{"formula": "Cl at the coincidence boundary between Ir (111) and Ti (0001)", "case": "most stable site, 1 solute atom per 1.02 nm² of interface area, commensurate at 16:13 surface cells, rotation 13.9°, ε(Ti) = 2.7% and 2.7%", "xc": "DFT (r2SCAN)", "remark": "an idealized interface, with no sites tried inside the Ti; the interface's composition is only metastable; a lower structure may exist; a lower, rearranged form isn't counted", "distance between the chlorine solute and its closest titanium neighbor [angstrom]": 2.22, "distance between the chlorine solute and its closest iridium neighbor [angstrom]": 2.28, "QTAIM charge of the Cl solute [e]": -0.76, "atomic magnetic moment of the Cl solute, Hirshfeld partitioning [Bohr magnetons]": 0.00, "Voronoi volume V_V of solute Cl [Å3]": 15.0}